| Crystal | Space group | Case | Method | Remark | Result | expt. |
|---|---|---|---|---|---|---|
| Pt9LiAg2 | P-3m1 | - | MACE-MPA-0 (machine-learned potential) | - | shear sound speed (polycrystalline) 1.879 km/s; Debye temperature from elastic wave velocities 252.4 K | - |
| Ba2Cu3S6V | C2/c | - | hybrid DFT (HSE06) | doubtful: it includes the strain energy of another functional's geometry | E_f -1.22 eV per atom | - |
| In2GaAl2Sb5 | I-4m2 | (100) surface, 8.9 Å film | hybrid DFT (HSE06) | - | theoretical lowest direct band-gap energy E_dir 1.217 eV | - |
| Au3Pd4Sc | I4/mmm | - | SevenNet-0 (machine-learned potential) | - | minimum optical phonon frequency ω_min at the Γ point (imaginary modes negative) 69.42 1/cm | - |
| Al2B4N5P | R3 | two-dimensional (2D) nanosheet, 2L | HSE06+D3 | doubtful | ionization energy 6.07 eV | - |
| MgPd3Sc2 | P4/mmm | (110) face, 9.3 Å thin film | DFT (PBEsol) | - | electronic density of states near the Fermi level (within about 0.2 eV) 0.527 states/eV per atom | - |
| SSb2Se2 | R-3m | - | DFT-LDA | - | E_f -0.34 eV per atom | - |
| rock-salt NpP | - | - | hybrid DFT (HSE06) | - | electronic density of states near the Fermi level (within about 0.4 eV) 0.553 states/eV per atom; electron spin polarization in an energy window around E_F 51.05 %; maximum atom-resolved spin moment 3.178 μB | ordered moment 1.8 μB (NaCl type, for Np, smaller of two moments in 3+3- structure) |
| VMoF6 | R-3 | (10-10) surface, 4.5 Å film | LDA+U | - | theoretical band gap E_g 0.26 eV | - |
| CoPd5 | Cmmm | (100) face, 5.7 Å thin film | DFT (r2SCAN) | - | work function Φ 4.91 eV | - |
| CoFeNi3Pd3 | P4mm | - | DFT (PBEsol) | - | theoretical band gap E_g 0.00 eV | - |
| Ag4Cu | C2/c | - | hybrid DFT (HSE06) | - | electronic density of states near the Fermi level (within about 0.2 eV) 0.216 states/eV per atom | - |